{"formula": "Pt₂Co₅Ir", "sg": "Amm2", "xc": "r²SCAN", "atomic volume [Å³/atom]": 12.6}
{"formula": "Al₄Pt₂Ir", "sg": "C2/m", "xc": "SOGGA", "remark": "doubtful: it includes the strain energy of another functional's geometry", "enthalpy of formation [eV per atom]": -0.64}